DFT results

| Formula | Symmetry | System | Theory | Remark | Result |
|---|---|---|---|---|---|
| amorphous Ga-Zn mixed oxide with a molar Ga-to-Zn ratio of 1:2 | - | O atom (bonded to 1 Ga and 3 Zn at 1.84 to 2.14 Å), defect-free, quenched sample 4 | HSE06 on r²SCAN geometries | such values missed their lab check; a learned potential made the glass | ¹⁷O quadrupolar coupling constant C_Q -1.63 MHz |
| gas-phase ligand exchange between Hf(C$_2$H$_5$)Cl$_3$ and Zn(C$_2$H$_5$)$_2$ to form Hf(C$_2$H$_5$)$_2$Cl$_2$ and Zn(C$_2$H$_5$)Cl | - | - | ωB97X-D3(BJ) | - | length of the reacting Hf–Cl bond in the first reactant 2.33 Å; MBO of the reacting Hf–Cl bond in reactant 1 1.13; Hirshfeld atomic charge on hafnium in reactant 1 0.67 e; Zn–C bond length (reacting bond, second reactant) 1.96 Å; Zn-C Mayer BO (reacting bond, reactant 2) 0.97; net atomic charge of Zn in the second reactant from Hirshfeld analysis 0.48 e |
| Ga vacancy near the pseudomorphic Al$_{0.25}$Ga$_{0.75}$N/GaN(0001) interface | - | 4.2 Å into the GaN from interface 2, the N face, (000-1), of GaN against Al0.25Ga0.75N, at a site bonded to 4 N | TASK | one site in one model; a broken-symmetry spin state; the same calculation in HSE06 missed its lab check | effective U for charge state 0 0.81 eV |
| amorphous In-Zn oxide (In:Zn = 5:1) | - | O atom (bonded to 2 In and 1 Zn; 2.89 Å from the defect) at an O vacancy holding one H (charge -1; as H on metal; the missing O was bonded to 3 In; nearest metals In at 1.8 Å, In at 2.1 Å, In at 2.4 Å, In at 3.4 Å and In at 3.6 Å) | r2SCAN | not checked against measurements; a learned potential made the glass; it may ionize in a larger cell; metals trap two of the electrons, and in HSE06 such forms are almost never as stable as charge +1; without the cell's charged background, about 0.2 eV higher per unit of positive charge; with the core hole its sign may differ | O 1s binding energy shift without final-state effects, relative to the O average in the defect-free film -0.29 eV; initial-state chemical shift of the O 1s XPS binding energy from the same atom's defect-free value -0.26 eV |
| a Si vacancy near the interface of Si2N2O on Si(001) | - | 7.8 Å into the Si from interface 1, at a site bonded to 4 Si | HSE06 | one site in one model; a nearby site is lower; a lower state of another sort isn't counted; this method missed its lab check; includes rebonding | vertical transition level relative to the Si valence band maximum, q = -1 → -2 1.28 eV; relaxation energy after the vertical transition from charge -1 to -2 0.29 eV; vertical transition level relative to the Si valence band maximum, q = -2 → -1 0.76 eV; relaxation energy after the vertical transition from charge -2 to -1 0.23 eV; ΔQ (-1/-2) 2.3 amu^½ Å |
| amorphous indium gallium zinc oxide with an atomic ratio of In:Ga:Zn = 4:2:3 | - | O atom (neighbours Ga at 1.92 Å (which has 4 O), Zn at 1.94 Å (4 O), Ga at 1.98 Å (5 O), In at 2.63 Å (5 O); 3.35 Å from the defect) at an O vacancy (charge 0; the missing O was bonded to 2 In and 1 Ga; nearest metals Ga at 1.4 Å, In at 1.8 Å, In at 2.3 Å, Zn at 2.7 Å and Zn at 3.4 Å), 1 eV broadening, energy scale calibrated to ZnO's measured peak | LAK with a full core hole on r²SCAN geometries | such values missed their lab check; a learned potential made the glass | oxygen K-edge photoabsorption onset (defined by σ reaching 0.25 Mb) 532.27 eV; absorption-weighted mean photon energy ⟨E⟩ at the O K edge from 528 to 548 eV 538.56 eV; O K-edge XANES peak energy (peak 1 of 2) 534.7 eV; O K-edge photoabsorption peak location (no. 2 of 2) 538.3 eV |
| 4H-SiC | P63mc | Al on Si's site next to O on C's site, 4H polytype, charge +1, on the Si site with 4 C at 1.88 to 1.89 Å and the C site with 4 Si at 1.88 to 1.90 Å | r2SCAN | - | q$_{Bader}$(C) averaged over 2 atoms 2.4 Å from the defect center -2.78 e; Q_C (Bader, single atom at r = 2.5 Å from the defect centre) -2.79 e; q$_{Bader}$(Si) averaged over 3 atoms 2.5 Å from the defect center 2.76 e; Q_C (Bader, single atom at r = 2.9 Å from the defect centre) -2.72 e; q$_{Bader}$(C) averaged over 2 atoms 3.2 Å from the defect center -2.72 e; q$_{Bader}$(C) averaged over 2 atoms 3.7 Å from the defect center -2.73 e |
| amorphous Si$_3$N$_4$ surface with 4.3 F/nm² and 4.3 NH/nm² | - | etch step (*N)2(*NH)SiF + COF2(g) → (*N)2SiF2 + *NH(COF) (COF2 breaking the Si-N back bond (to *NH)), at the Si that starts bonded to F at 1.59, N at 1.69, N at 1.80 and N at 1.84 Å, whose 1.69 Å bond breaks, 1.16 nm² cell | rev-vdW-DF2//r²SCAN+rVV10 | not checked against measurements; its edge-sharing tetrahedra may be unusually reactive; one patch of a glass that a learned potential made; one site of one small amorphous model; other bonds change too; the path runs on past a lower adduct; the surface is metastable, as it has a lower form | reaction energy ΔE$_r$ (product relative to isolated reactants) 0.86 eV |
| MgO (magnesium monoxide) | - | point defect C$_{\mathrm{O}}$ | r²SCAN with HSE06 band edges | a charge may not be stable; an unsure finite-size correction; the carriers may be the host's own; the host's gap may be too narrow | E(6+/4+) - E$_{VBM}$ 0.14 eV; E$_{CBM}$ - E(6+/4+) 6.40 eV |
| the aqueous cleavage of the Ge-Ge bond of Ge(GeH3)3-GeH3 (a cluster model of germanium) by NH2O⁻ | - | 3 further explicit waters, etchant at 1 mol/L, direct path with no adduct | ωB97M-V/C-PCM//B3LYP-D4 | this method missed its lab check; no saddle was found, so a constrained structure stands in for it | ΔG(TS1) vs. separated reactants (Ge-O forms, Ge-Ge breaks, 25 °C) 95.1 kJ mol⁻¹ |
| Si(OH)$_2$O(SiH$_2$O)$_2$ ring + H$_2$PO$_4$⁻ reaction (aqueous, Si-O cleavage at Si(OH)$_2$-O, strained SiO$_2$ cluster model) | - | 3 further explicit waters, etchant at 1 mol/L, associative path | LC-ωPBE-D3(BJ)/SMD//B3LYP-D4 | this method missed its lab check | Gibbs free energy of activation ΔG‡ at 25 °C for the greatest climb from the reactants or any previously reached minimum 56.7 kJ mol⁻¹; log10 of the Eyring rate constant per bond (s⁻¹) at 25 °C and 1 M etchant 2.9 |
| surface reaction Al(CH$_3$CH(CH$_2$)CH$_3$)(C5H5)(ad) → Al(CH$_3$CH(CH$_2$)CH$_3$)(ad) + C5H5(ad) on Al-terminated Ni$_2$Al$_3$ (10$\bar{1}$1) | - | - | harmonic transition-state theory on r²SCAN+rVV10//rev-vdW-DF2 | the same calculation in rev-vdW-DF2 missed its lab check on barriers; no saddle, as the path falls straight to the products | log10 k$_f$(200 °C) in s⁻¹ 10.4; log10 k$_f$(300 °C) in s⁻¹ 11.0; log10 k$_f$(400 °C) in s⁻¹ 11.4; log10 of the reverse rate constant in s⁻¹ at 300 °C, per site at unit coverages 3.3 |